DFT results

[rev-vdW-DF2] atomic N coadsorbed with 2.9 preadsorbed CH2CHCH2 per nm² on Ir(111), 1.03 nm² cell (remark: this method missed its lab check on clean surfaces): formation energy referenced to gas-phase NH3 and H2 = 0.39 eV, change in adsorption energy relative to the clean surface (positive = weaker binding) = -0.10 eV
[rev-vdW-DF2] CH3C(O)2CHC(C)O adsorbed on Rh(100) (remark: this method missed its lab check): formation energy w.r.t. CH4(g) + H2O(g) + H2(g) = 5.80 eV